Computed values

## SrCaMgSbP (Cmc21)
r²SCAN+rVV10 results
root-mean-square displacement of Sr along one axis at 298 K: 0.110 Å
root-mean-square displacement of Ca along one axis at 298 K: 0.104 Å
root-mean-square displacement of Mg along one axis at 298 K: 0.101 Å
root-mean-square displacement of Sb along one axis at 298 K: 0.093 Å
root-mean-square displacement of P along one axis at 298 K: 0.100 Å

## K3Cu2HP4O14 (#2)
r2SCAN results
ΔHf: -2.1 eV per atom

## SrCoGe2O6 (C2/c)
r²SCAN+U results
average second-order on-site IFC of Sr atoms: 126 N/m
average second-order on-site IFC of Co atoms: 161 N/m
average second-order on-site IFC of Ge atoms: 568 N/m
average second-order on-site IFC of O atoms: 248 N/m

## CuAu-I ordered In0.5Ga0.5As (#115)
HSE06+SOC results
σa/τ (undoped, 300 K): 6.4e-06 ×10¹⁸ per Ω m s
σa/τ (undoped, 600 K): 0.0073 ×10¹⁸ per Ω m s
σa/τ (undoped, 900 K): 0.098 ×10¹⁸ per Ω m s
σcc/τ at zero doping and T = 300 K: 5.1e-06 ×10¹⁸ per Ω m s
σcc/τ at zero doping and T = 600 K: 0.0060 ×10¹⁸ per Ω m s
σcc/τ at zero doping and T = 900 K: 0.082 ×10¹⁸ per Ω m s

## Co4MnS8 (C2/m)
r2SCAN results
average Co vibrational frequency ωav: 225 1/cm
average Mn vibrational frequency ωav: 184 1/cm
average S vibrational frequency ωav: 273 1/cm

## ordered In0.875Al0.125P (#216), P 2p3/2 core-level photoemission
HSE06 results
VBM-referenced binding energy (BE): 127.69 eV

## La4MnOSe6 (P63mc)
r2SCAN results
closest La–O contact distance: 2.39 Å
closest Mn–Se contact distance: 2.65 Å
closest La–Se contact distance: 2.98 Å

## Ca2Cr3O8 (#2), T/K = 600
r²SCAN+U results
50% thermal conductivity accumulation frequency at 100 nm grain size: 97 1/cm
90% thermal conductivity accumulation frequency at 100 nm grain size: 256 1/cm

## LaBiO4 (P21/c), holes
r²SCAN+SOC results
remark: The undoped crystal's own electrons and holes change the coefficient by 10 μV/K or more up to 10¹⁸ per cm³ at 900 K, and the second set's often at heavier doping and lower temperature too. Those values hang on the gap, and on giving electrons and holes the same relaxation time. r2SCAN usually makes a gap too narrow. HSE06 gives these bands a gap of 2.23 eV
thermoelectric power at 300 K and a carrier density of 1e+18 cm⁻³: 671 uV/K
thermoelectric power at 300 K and a carrier density of 1e+19 cm⁻³: 473 uV/K
thermoelectric power at 300 K and a carrier density of 1e+20 cm⁻³: 277 uV/K
thermoelectric power at 300 K and a carrier density of 1e+21 cm⁻³: 102 uV/K

## K2NaGaP2 (#72), negative charge carriers (e⁻)
HSE06+SOC results
(PF/τ)_max (300 K): 21 ×10¹⁰ W/(m K² s)
(PF/τ)_max (600 K): 49 ×10¹⁰ W/(m K² s)
(PF/τ)_max (900 K): 68 ×10¹⁰ W/(m K² s)

## AgAuF2 (#166)
r2SCAN results
remark: has imaginary modes; may be too low, without LO-TO splitting
max. phonon frequency: 502 1/cm

## Co3N (#182)
r2SCAN results
sum of the elastic compliance constants s11 and s12 at 0 K: 3.32 1/TPa
compliance coefficient S13 (0 K): -1.51 1/TPa
compliance coefficient S33 (0 K): 4.58 1/TPa

## Cu3SbSe4 (P-43m), at 300 K
r2SCAN results
50% thermal conductivity accumulation frequency at 100 nm grain size: 47 1/cm
90% thermal conductivity accumulation frequency at 100 nm grain size: 96 1/cm

## SrLa3O4Se3 (Amm2)
r2SCAN results
remark: has imaginary modes
largest imaginary phonon frequency: -152 1/cm
max. phonon frequency: 551 1/cm

## Cu4CrSe4 (#121), T/K = 300
r2SCAN results
cutoff frequency for 50% of the phonon heat transport: 27 1/cm
cutoff frequency for 90% of the phonon heat transport: 62 1/cm

## La6MgGe2S14 (#143), p-type carriers
r²SCAN+SOC results
thermoelectric power at 600 K and a carrier density of 1e+18 cm⁻³: 602 uV/K
thermoelectric power at 600 K and a carrier density of 1e+19 cm⁻³: 406 uV/K
thermoelectric power at 600 K and a carrier density of 1e+20 cm⁻³: 221 uV/K
thermoelectric power at 600 K and a carrier density of 1e+21 cm⁻³: 84 uV/K